Calculated properties

GGA-PBEsol gives BaPdF6 (space group Fm-3m) a static dielectric constant of 5.
GGA-PBEsol gives Rb2Ag2ThS4 (space group C2/m) (on the lattice of K2Ag2ThS4) a static dielectric constant of 11.
r2SCAN meta-GGA predicts that Fr5HF4 (space group I4/m) has a static dielectric constant of 10.
r²SCAN+D3(BJ) predicts that BaCdB2O5 (space group C2) has a static dielectric constant of 10.
r2SCAN meta-GGA predicts that CaNiF6 (space group R-3) (+1.5% uniaxial strain along [1-100]) has a static dielectric constant of 6.
r²SCAN+D4 predicts that Cs2ThI2Br4 (space group C2/m) has a static dielectric constant of 7.
r²SCAN+D3(BJ)-ATM predicts that SrCaO4 (space group C2) has a static dielectric constant of 8.
r2SCAN meta-GGA gives KTe (space group Pbam) (-1.6% biaxial strain in the (001) plane) (remark: doubtful) a static dielectric constant of 12.
r2SCAN meta-GGA predicts that Tl2AsPF8 (space group C2) has a static dielectric constant of 16.
GGA-PBEsol gives GaAl2P2As (space group I-4m2) a static dielectric constant of 12.
GGA-PBEsol predicts that Rb2TeS2 (space group Cmc21) (remark: doubtful) has a static dielectric constant of 12.
GGA-PBEsol gives Ba2BiTaO6 (space group R-3) (remark: doubtful: two programs disagree under PBEsol) a static dielectric constant of 93.
GGA-PBEsol predicts that Na6OTe2 (space group Fm-3m) (remark: doubtful) has a static dielectric constant of 16.
GGA-PBEsol gives CdGa2S3Se (space group P1) a static dielectric constant of 10.
r2SCAN meta-GGA predicts that TlPF6 (space group R-3m) has a static dielectric constant of 8.
Measurements on CaSiO3 (pseudo-wollastonite (α)) find a static permittivity of 6.82 (ceramic, microwave frequency). DFT-LDA predicts that cubic CaSiO3 perovskite (space group Pm-3m) has a static dielectric constant of 20.